DFT results

When Mg2Al2S5 (space group P-3m1) (at 300 K) is calculated with r2SCAN+rVV10, the median phonon MFP for thermal transport is 30 nm, the median group velocity v_g of the heat carriers is 3.3 km/s and the median lifetime of the phonons responsible for heat conduction is 9.1 ps.
We ran r2SCAN on half-Heusler BiNiTm (at 300 kelvin) and found that its median phonon MFP for thermal transport is 41 nm, its median group velocity v_g of the heat carriers is 2.1 km/s and its median lifetime of the phonons responsible for heat conduction is 18 ps.
We ran r2SCAN on PbTeO3 (space group P41) (remark: signs depend on the cell's orientation) and found that its piezoelectric coefficient d14 is 1.9 pC/N, its piezoelectric coefficient d15 is 15.1 pC/N, its piezoelectric coefficient d31 is -7.7 pC/N and its piezoelectric coefficient d33 is 6.8 pC/N.
When W2SeS3 (space group P-6m2) is calculated with r2SCAN and r2SCAN+rVV10, the high-frequency dielectric constant is 11.0, the ionic permittivity is 0.05, the optical refractive index is 3.32, the birefringence δ is 1.314, the sub-bandgap reflectance is 0.288 and the electronic polarizability α_e is 20.6 Å³ per formula unit.
When La3V2N6 (space group I4/mmm) is calculated with r2SCAN, the phonon cut-off frequency ν_max is 761 cm^-1, the arithmetic mean of the phonon frequencies is 327 cm^-1, the Debye characteristic temperature from the first moment of the phonon spectrum is 626 K, the width of the widest forbidden frequency range between phonon bands is 0 cm^-1, the ZPVE is 60.7 meV atom⁻¹ and the specific heat c_v at 298 K is 0.362 J g⁻¹ K⁻¹.
When SnMg2GeP4 (space group I-4) (at 600 kelvin) is calculated with r2SCAN, the median phonon MFP for thermal transport is 92 nm, the median group velocity v_g of the heat carriers is 2.9 km/s and the median lifetime of the phonons responsible for heat conduction is 28 ps.
When Cs2VF4 (space group I4/mmm) is calculated with r2SCAN+U, the root-mean-square displacement of Cs along one axis at 0 K is 0.044 Å, the root-mean-square displacement of V along one axis at 0 K is 0.042 Å and the root-mean-square displacement of F along one axis at 0 K is 0.068 Å.
We ran r2SCAN and PBEsol on Al4Gd4O11 (space group Pm) and found that its wavenumber of the highest-lying longitudinal polar phonon is 742 cm^-1.
When perovskite GaLuO3 is calculated with r2SCAN, the Ga–O nearest-neighbor distance is 1.97 Å and the Lu–O nearest-neighbor distance is 2.18 Å.
When conduction-band electrons in cuprostibite (dicopper antimonide) is calculated with r2SCAN + spin-orbit coupling (remark: The undoped crystal's own electrons and holes change the coefficient by 10 μV/K or more up to 10²¹ per cm³ at 300 K, up to 10²¹ at 600 K and up to 10²¹ at 900 K, and the second set's often at heavier doping and lower temperature too. Those values, of which some even have their sign reversed, hang on the overlap, and on giving electrons and holes the same relaxation time. r2SCAN can close a real gap), the Seebeck coefficient at 900 K and a carrier concentration of 1e+18 cm⁻³ is 5 μV/K, the Seebeck coefficient at 900 K and a carrier concentration of 1e+19 cm⁻³ is 5 μV/K, the Seebeck coefficient at 900 K and a carrier concentration of 1e+20 cm⁻³ is 5 μV/K and the Seebeck coefficient at 900 K and a carrier concentration of 1e+21 cm⁻³ is 6 μV/K.
When InYSeS (space group P-6m2) is calculated with r2SCAN, the refractive index for light polarized perpendicular to the c axis is 2.799 and the refractive index n_c (E ∥ c) is 2.972.
When PdPbF4 (space group I4/mcm) is calculated with r2SCAN, the Pb phonon band center is 78 cm^-1, the Pd phonon band center is 184 cm^-1 and the F phonon band center is 262 cm^-1.